Computed values

compound; system; method; remark; result; expt.
Sr3SiO(010) (Pnma)/ZrO2(100) (Pca21) stack; -; r²SCAN+rVV10; -; "work of separation W_sep 1.63 J/m²; minimum distance across the interface d_min 1.93 Å; interfacial dipole -1.19 eV"; -
Bi(0001) on C(0001) (graphite structure); -; r²SCAN+rVV10; this method failed its lab check; "work of separation W_sep 0.28 J/m²; W_adh (upper limit 2 × metal surface energy) 0.28 J/m²; contact angle θ 96 degrees"; Bi on C (graphite): work of adhesion = 0.095 J/m² (liquid metal, contact angle)
WB on Ga2AsP(001); -; r²SCAN with HSE06 band edges; this method failed its lab check; "Ec − EF at the interface 1.15 eV; EF − Ev at the interface 0.66 eV"; -
film of Cs2PbCl6(111) (Fm-3m) on SrMg2As2(0001) (P-3m1); -; r²SCAN+rVV10 with HSE06 band edges; -; "VBM of Cs2PbCl6 relative to SrMg2As2 -1.25 eV; CBM of Cs2PbCl6 relative to SrMg2As2 -0.69 eV"; -
Sb_As at the TiN(001)/In0.5Ga0.5As(001) interface; 1.44×10¹⁴ atoms/cm²; HSE06; "the Fermi level reaches a band edge; a coarse k-mesh; an idealized interface; the same calculation in r2SCAN failed its lab check on Si and Ge"; change in n-type Schottky barrier height (doped − undoped) 0.05 eV; -
NiSb(10-11) (P63/mmc) contact on CuInTe2(103) (I-42d); -; r²SCAN+rVV10 with HSE06 band edges; this method failed a lab check: a barrier's change between two metals on one substrate; "Ec − EF at the interface 0.36 eV; EF − Ev at the interface 0.47 eV"; -
SrTiO3(110) (Pm-3m) (distorted by relaxation)/ML WS2 stack; -; r²SCAN+rVV10; this method missed its lab check; film electronic permittivity (out-of-plane) 5.48; -
a-Tb0.9Ta0.1O1.37N0.15/GaN gate stack; -; r²SCAN with hybrid band edges; "a learned potential made the glass; 4f levels left out"; VBO (barrier for holes) 0.089 eV; -